Calculated properties

copper cadmium tin telluride Cu2CdSnTe4 (I-42m, no. 121), (102) slab; r2SCAN+rVV10; E_surf: 0.49 J/m²
lithium lead indium oxide LiPbInO4 (Imma, no. 74), (001) slab; r2SCAN+rVV10; E_surf: 1.13 J/m²
lanthanum vanadium silicide La16VSi11 (P-4, no. 81), (102) slab; r2SCAN (remark: perhaps lowered by a distortion); E_surf: 0.92 J/m²
(110) YOs2SiC surface (Cmcm, no. 63); r2SCAN+rVV10; E_surf: 2.41 J/m²
lutetium aluminum vanadium oxide Lu17Al6VO36 (P1, no. 1), (100) slab; r2SCAN (remark: may be polar); E_surf: 1.76 J/m²
gold aluminum selenide AuAlSe2 (P4_2/m, no. 84), (211) slab; r2SCAN+rVV10; E_surf: 0.36 J/m²
hafnium titanium nitride HfTi3N2 (Amm2, no. 38), (031) slab; PBEsol; E_surf: 2.41 J/m²
(2-1-16) Bi6O8S surface (R-3, no. 148); r2SCAN (remark: perhaps lowered by a distortion); E_surf: 0.28 J/m²
(110) intermetallic Fe3CoAl4 surface (I4/mmm, no. 139); r2SCAN; E_surf: 2.04 J/m²
15R-ZnS (R3m), (10-11) surface; r2SCAN; E_surf: 0.62 J/m²
zirconium nickel arsenide Zr2NiAs2 (P6_3/mmc, no. 194), (10-13) slab, spin-paired calculation; r2SCAN; E_surf: 1.52 J/m²
zirconium tantalum nitride ZrTaN (P4/nmm, no. 129), (110) slab; r2SCAN; E_surf: 2.06 J/m²
(100) ZrP2S7 surface (Fddd, no. 70); r2SCAN+rVV10; E_surf: 0.27 J/m²
Rb2TaNiS4 (C2/c), (10-1) surface; r2SCAN+rVV10; E_surf: 0.24 J/m²
erbium molybdenum carbide Er2Mo2C3 (C2/m, no. 12), (10-1) slab; r2SCAN; E_surf: 2.31 J/m²
barium zinc gallium fluoride BaZnGaF7 (P2_1/c, no. 14), (100) slab; r2SCAN; E_surf: 0.53 J/m²
(21-31) intermetallic La2Rh3Cu surface (R-3m, no. 166); r2SCAN; E_surf: 1.33 J/m²
antimony pentafluoride (SbF5) (C2/c, no. 15), (110) slab; r2SCAN+rVV10; E_surf: 0.14 J/m²
(211) intermetallic Zr6Ru7Al16 surface (Fm-3m, no. 225); r2SCAN; E_surf: 2.06 J/m²
TlBi4Cu3W8O32 (P-1), (100) surface; r2SCAN; E_surf: 0.30 J/m²
Hf5Ge3 (P63/mcm), (10-10) surface; r2SCAN; E_surf: 1.90 J/m²
Mn2Ga2Sn (C2/m), (201) surface; r2SCAN; E_surf: 0.82 J/m²
sodium tin selenide NaSn2Se3 (C2/m, no. 12), (111) slab; r2SCAN+rVV10; E_surf: 0.38 J/m²
lithium barium nitride LiBaN (P4_2/mmc, no. 131), (102) slab; r2SCAN (remark: perhaps lowered by a distortion); E_surf: 0.55 J/m²
Gd2Zr2O7 (Fd-3m), (111) surface; r2SCAN; E_surf: 1.06 J/m²
(021) Ta4Nb8O28ClF3 surface (Cmmm, no. 65); r2SCAN; E_surf: 0.61 J/m²
nickel boride Ni5B2 (C2/c, no. 15), (311) slab, spin-paired calculation; RPBE; E_surf: 2.04 J/m²
Ba3SrRu2O9 (C2/c), (111) surface; r2SCAN (remark: may be polar); E_surf: 0.99 J/m²
calcium yttrium beryllium oxide CaY2BeO5 (Pna2_1, no. 33), (100) slab; r2SCAN (remark: may be polar); E_surf: 1.75 J/m²
barium cadmium oxide BaCdO2 (Pnma, no. 62), (102) slab; r2SCAN; E_surf: 0.83 J/m²
β1-potassium hexafluorouranate(IV), (30-31) slab; r2SCAN+rVV10 (remark: may be polar); E_surf: 0.56 J/m²
(12-32) intermetallic Y2Cu17 surface (R-3m, no. 166); r2SCAN; E_surf: 1.55 J/m²